Simulation summary

When MgZnO2 (Pmc2₁) containing 6.6×10²⁰ cm⁻³ Ce dopants on Mg sites (Ce occupancy of 3.12% of the Mg sites) (atomically ordered alloy, neutral dopants on a regular lattice, r2SCAN cell of the dopant-free crystal, SOC off) is calculated with TASK on r2SCAN geometries (remark: the same calculation in HSE06 missed its lab check), the theoretical change in the band gap on doping (between the host-like band edges) is -0.055 eV.

When the aqueous oxidation of the Si-H bond of SiF3-H by H2O2 with NH3 (3 further explicit waters, etchant at 1 mol/L, its parts already together, multistep oxidation) is calculated with DLPNO-CCSD(T)/CBS//B3LYP-D4 plus ωB97M-V/SMD solvation (remark: this method missed its lab check; the change with temperature is unreliable), the log10 of the Eyring rate per bond in s⁻¹ (80 °C, 1 mol/L of preassociated etchant) is 1.1.

We ran HSE06-D3(BJ)//r2SCAN+rVV10 on the reaction Sn* + 4 CF3COOH(g) → Sn vacancy holding 4 H + Sn(CF3COO)4(g) at a top Sn atom (originally bonded to 5 O) on pristine rutile SnO2(110) (A = 1.29 nm² per surface cell) (remark: r2SCAN+rVV10 missed its lab check on which materials etch; sensitive to the slab's thickness) and found that its overall reaction energy per atom removed is -1.33 eV.

We ran harmonic transition-state theory on RPBE//rev-vdW-DF2 on the reaction SiH3Cl* → SiH3* + Cl* on Si-terminated MnP-type RhSi(011) (axes b < a < c) precovered with 4.4 PF3 per nm² (lateral cell area: 1.58 nm²) (remark: an adsorbed state may be short-lived; the reactant is unbound in this method, so this means little) and found that its log10 of the forward rate constant in s⁻¹ (200 °C) is -12.5, its log10 of the forward rate constant in s⁻¹ (300 °C) is -8.4 and its log10 of the forward rate constant in s⁻¹ (400 °C) is -5.6.

When an O atom (bonded to 2 Ga and 1 Zn; 1.98 Å from the defect) at an O vacancy holding two H (charge +2; as one H on metal and a hydroxyl; the missing O was bonded to 1 Ga and 2 Zn; nearest metals Ga at 1.7 Å, Zn at 2.1 Å, Zn at 2.1 Å, Zn at 2.9 Å and Zn at 3.8 Å) in amorphous gallium-zinc oxide (1:1 Ga:Zn) is calculated with LAK on r2SCAN geometries (remark: such values missed their lab check; a learned potential made the glass), the quadrupole coupling C_Q of ¹⁷O is -3.32 MHz.

We ran ωB97M-V/SMD//B3LYP-D4 on the first transition state in the aqueous oxidation of the Si-Ge bond of Si(GeH3)(OH)F-GeH3 (a cluster model of SiGe) by peracetic acid (3 further explicit waters, etchant at 1 mol/L, multistep oxidation; at this point: Si-O forms and H transfer) and found that its Si-Ge Wiberg bond order (bond to the leaving group) is 0.92, its intrinsic atomic orbital charge on the central Si is 1.17 e, its intrinsic atomic orbital charge on the leaving Ge is 0.17 e and its Si-O Wiberg bond order (forming bond) is 0.26.

When gaseous C(OH) (name: hydroxocarbon) is calculated with G0W0@ωB97X-D3(BJ)//ωB97X-D3(BJ) (remark: not checked against measurements), the binding energy of occupied level 7 (counted from the highest, with levels of like energy grouped) is 22.5 eV, the binding energy of occupied level 8 (counted from the highest, with levels of like energy grouped) is 23.0 eV and the binding energy of occupied level 9 (counted from the highest, with levels of like energy grouped) is 35.2 eV.

When gaseous Ti(GeH3)(NMe2)3 (name: tris(dimethylamido)(germyl)titanium) is calculated with ωB97M-V without VV10//ωB97X-D3(BJ), the dipole moment is 4.02 D.